Relaxed structures from a DFT study of HfCp(NMe2)3 adsorbed on GaN(0001), with OH on three in four of the top Ga atoms and H2O on the rest

They can include metastable forms and reference structures, such as a clean host or a free molecule. Learned potentials proposed many of the starting structures, and made any amorphous part.

A slab (C11Ga48H47HfN51O12), relaxed in r2SCAN+rVV10 with the first 57 atoms held:
170
Lattice="11.0056 0 0 -5.5028 9.5311 0 0 0 36" pbc="T T F"
H 1.828 0.011 5
H -0.904 1.588 5.001
H 1.827 3.166 5.001
H 7.331 3.188 5
H 4.599 4.765 5.001
H 7.33 6.343 5
H 1.828 6.365 5.001
H -0.904 7.942 5.001
H 1.827 9.52 5.001
N 7.339 0.003 6.021
N 4.586 1.588 5.954
N 10.085 1.588 6.021
N 1.836 3.18 6.021
N 7.339 3.174 6.02
N -0.917 4.766 5.954
N 4.582 4.765 6.021
N -3.667 6.357 6.02
N 1.836 6.351 6.021
N -0.921 7.942 6.021
N 4.586 7.942 5.954
N -3.667 9.528 6.02
Ga 3.708 0.068 6.604
Ga 0.917 1.588 6.64
Ga 6.341 1.589 6.604
Ga 3.708 3.109 6.604
Ga -1.795 3.245 6.604
Ga 0.839 4.766 6.604
Ga 6.42 4.765 6.64
Ga -1.795 6.286 6.604
Ga 3.708 6.422 6.604
Ga 0.917 7.942 6.64
Ga 6.342 7.943 6.604
Ga 3.708 9.463 6.603
N 3.668 0 8.56
N 9.171 0 8.56
N 0.917 1.589 8.56
N 6.42 1.589 8.56
N -1.834 3.177 8.56
N 3.668 3.177 8.56
N 0.917 4.766 8.56
N 6.42 4.766 8.56
N -1.834 6.354 8.56
N 3.668 6.354 8.56
N -4.586 7.943 8.56
N 0.917 7.943 8.56
Ga 1.834 0 9.198
Ga 7.337 0 9.198
Ga -0.917 1.589 9.198
Ga 4.586 1.589 9.198
Ga 1.834 3.177 9.198
Ga 7.337 3.177 9.198
Ga -0.917 4.766 9.198
Ga 4.586 4.766 9.198
Ga -3.668 6.354 9.198
Ga 1.834 6.354 9.198
Ga -0.917 7.943 9.198
Ga 4.586 7.943 9.198
N -0.913 1.603 11.132
N 1.836 3.174 11.141
N 7.336 3.162 11.146
N -0.918 4.774 11.142
N 4.587 4.77 11.142
N 7.338 6.339 11.134
N 1.829 6.358 11.14
N -0.912 7.941 11.144
N 4.585 7.956 11.134
N -3.665 9.526 11.128
N 7.325 -0.001 11.154
N 4.593 1.592 11.156
Ga 9.168 0.022 11.771
Ga 0.919 1.576 11.774
Ga 6.42 1.585 11.837
Ga -1.833 3.19 11.796
Ga 3.67 3.179 11.783
Ga 0.913 4.766 11.784
Ga 6.428 4.75 11.785
Ga -1.838 6.358 11.803
Ga 3.665 6.37 11.764
Ga -4.579 7.933 11.764
Ga 0.914 7.938 11.816
Ga -1.834 9.528 11.788
N 9.182 0.041 13.706
N 0.932 1.567 13.703
N -1.83 3.202 13.73
N 3.666 3.2 13.748
N 6.42 4.73 13.72
N 0.921 4.758 13.729
N -1.854 6.36 13.747
N 3.676 6.39 13.708
N 6.424 7.922 13.694
N -1.841 9.528 13.719
N 6.415 1.575 13.825
N 0.916 7.92 13.768
Ga 1.819 3.166 14.3
Ga 4.596 4.792 14.277
Ga 4.602 7.982 14.267
Ga -0.897 1.623 14.36
Ga 4.551 1.582 14.395
Ga 7.361 3.172 14.432
Ga -0.914 4.782 14.401
Ga 1.849 6.335 14.388
Ga 7.316 6.34 14.375
Ga -0.936 7.946 14.398
Ga -3.668 9.51 14.365
Ga 1.861 9.5 14.406
O 4.141 1.66 16.193
O -0.628 1.8 16.171
O 1.824 2.877 16.218
O 7.732 3.384 16.227
O -0.653 5.07 16.194
O 4.576 5.069 16.191
O 2.188 6.095 16.191
O 6.94 6.255 16.183
O -1.007 8.19 16.217
O 4.676 8.22 16.191
O 2.273 9.307 16.193
O -3.949 9.375 16.186
H 2.624 2.282 16.398
H 0.962 2.406 16.433
H 3.688 5.524 16.394
H 5.377 5.653 16.392
H 3.846 8.742 16.42
H 5.532 8.73 16.39
H 7.364 5.457 16.541
H 4.243 0.777 16.581
H 9.595 2.216 16.562
H 1.454 5.618 16.609
H -3.289 8.769 16.556
H -1.308 4.598 16.721
H -0.899 7.333 16.654
H 1.614 8.78 16.662
H 7.092 3.089 16.891
H 6.46 1.048 17.816
H -2.251 6.247 18.114
H 3.779 3.524 18.238
H -4.126 7.712 18.316
H 8.674 1.857 18.495
H 5.013 1.674 18.607
H 4.037 6.152 18.695
C 6.052 1.405 18.771
H -2.148 4.769 19.084
C -2.456 5.818 19.106
C 3.87 3.991 19.208
N 6.817 2.529 19.285
C 6.759 7.348 19.345
C 4.013 5.376 19.446
H 6.087 0.552 19.469
C 8.201 2.104 19.457
N 7.146 5.957 19.453
H 5.72 7.498 19.636
H -1.804 6.338 19.825
H 8.8 2.871 19.951
H -3.623 7.983 19.994
H 8.257 1.197 20.079
Hf 6.206 4.293 20.183
C 3.909 3.328 20.46
H 3.839 2.261 20.617
C 4.149 5.571 20.841
H 4.291 6.516 21.343
C 4.079 4.303 21.47
N 7.27 4.117 21.916
H 6.717 2.099 22.112
H -3.042 6.087 22.07
H 4.156 4.116 22.531
C 7.195 2.895 22.69
C 7.905 5.176 22.669
H 8.197 2.54 22.976
H -2.079 4.897 22.968
H 6.621 3.027 23.621
H 7.355 5.412 23.594
